Calculated properties

We ran r²SCAN+rVV10 on Pb-doped orthorhombic Pbcn HfO2 with 3.12% of cation sites doped and charge-compensating O vacancies on 1.56% of O sites (stress-free, one quasi-random Hf31PbO63 cell) and found that its mean q_B(Pb) is 1.36 e, its mean q_B(Hf) is 2.73 e and its mean q_B(O) is -1.37 e.
When t-phase ZrO2 (P42/nmc) with 6.25% Pb (cation-site basis) and 3.12% compensating O vacancies (O-site basis) (stress-free, one quasi-random Zr30Pb2O62 cell) is calculated with r²SCAN+rVV10, the mean q_B(Pb) is 1.40 e, the mean q_B(Zr) is 2.69 e and the mean q_B(O) is -1.35 e.
We ran r²SCAN+rVV10 on Pb-substituted m-phase HfO2 (P21/c) with a Pb cation fraction of 6.25% and a compensating O-vacancy fraction of 3.12% (stress-free, one quasi-random Hf30Pb2O62 cell) and found that its mean q_B(Pb) is 1.34 e, its mean q_B(Hf) is 2.71 e and its mean q_B(O) is -1.36 e.